[r2SCAN+rVV10] rubidium dichloroiodide (No. 166): mh* along the heaviest direction = 2.04 m_0, splitting between the top two valence bands at the VBM = 0.98 eV, smallest vertical gap to the next band up among states near the conduction band edge = 3.42 eV, minimum energy spacing between the highest and second-highest valence bands near the band edge = 0.36 eV, energy separation between the CBM and the opposite-spin conduction band edge = 0.00 eV, splitting between the spin-up and spin-down valence band maxima = 0.00 eV
[r2SCAN, of the electrons alone, at long wavelengths] tetragonal beta-bismuth(III) oxide: birefringence = 0.032, real part of the refractive index = 2.444; vs measured: Bi2O3 (P21/c): refractive index = 2.45 (at 589 nm)